## hexagonal magnesium diboride, H<sub>i</sub><sup>0</sup>, supercell size: 24 atoms
r²SCAN+rVV10 results
density of states N(E) averaged over approximately E<sub>F</sub> ± 0.4 eV: 0.187 states/eV per atom

## (100) α-LiSiNO surface, thickness t = 13.0 Å
HSE06@PBE results
calculated minimum vertical band gap: 5.216 eV

## Ge1 O8 Si3 (Cmmm)
mBJ results
calculated largest energy gap near the Fermi level: 5.735 eV
calculated energy gap between occupied and unoccupied states: 5.735 eV

## (010) Ge1 Pd1 Pt1 Si1 surface (Pmc2<sub>1</sub>), thickness t = 12.3 Å
MACE-MPA-0 (machine-learned potential) results
surface energy per unit area: 1.53 J/m2

## Cs1 I2 Rb1 (R-3m)
MACE-MPA-0 (machine-learned potential) results
frequency of the lowest Γ-point optical mode (negative values denote imaginary frequencies): 41.83 cm-1

## Ga2 Se1 Te1 (Cm)
DFT-LDA results
CBM effective mass: 0.17 m₀

## Ag2 Ge2 Sr1 (I4/mmm), V<sub>Ag</sub><sup>0</sup>, supercell size: 25 atoms
DFT (PBEsol) results
density of states N(E) averaged over approximately E<sub>F</sub> ± 0.4 eV: 0.363 states/eV per atom

## diamond-cubic Ge (Fd-3m), neutral Ge interstitial, 32-atom cell, from the pure elements
MACE-MPA-0 (machine-learned potential) results
defect formation energy: 2.74 eV

## Cd1 Mg2 O16 W4 Zn1 (C2)
DFT (PBEsol) results
average distance between Zn and its 6 nearest neighbours: 2.124 angstrom
average distance between Cd and its 6 nearest neighbours: 2.233 angstrom

## chromium sulfide bromide (Pmmn), V<sub>S</sub><sup>0</sup>, supercell size: 36 atoms
r²SCAN+rVV10 results
total spin moment per cell: 38 μ_B
maximum local spin moment: 3.098 μ_B

## Br12 Li1 Na1 Nb2 (Pc), atomically thin sheet, 1 layer thick
r²SCAN+rVV10 results
calculated minimum vertical band gap: 1.727 eV

## Ba1 Nb2 O6 Sr1 (P4/mmm), N<sub>O</sub> (site 3 of 3), doped with 8.33% nitrogen
DFT (PBEsol) results
lattice parameter a: 4.043 angstrom
c-axis lattice parameter: 8.104 angstrom
⟨d<sub>NN</sub>⟩ (dopant site, 2-fold coordination): 1.976 angstrom
volume change per atom: 0.151 %

## (100) Al1 As1 Ni2 surface (Pmn2<sub>1</sub>), thickness t = 7.0 Å
DFT (PBE) results
density of states N(E) averaged over approximately E<sub>F</sub> ± 0.2 eV: 0.518 states/eV per atom

## Bi4 S5 Sb2 Te4, atomically thin sheet
DFT (PBEsol) results
alloy formation energy referenced to the corresponding Bi<sub>4</sub>Sb<sub>2</sub>Te<sub>9</sub> and Bi<sub>4</sub>Sb<sub>2</sub>S<sub>9</sub> sheets: 36.52 meV atom⁻¹

## Bi1 Sb3 Se6 (Cm), V<sub>Sb</sub><sup>0</sup> (site 2 of 3), supercell size: 30 atoms
DFT-LDA results
calculated largest energy gap near the Fermi level: 0.236 eV
calculated energy gap between occupied and unoccupied states: 0.000 eV

## As1 Ge1 Se1 (Pnna), atomically thin sheet, 3 monolayers
revPBE+D3(BJ) results
ionization energy: 5.49 eV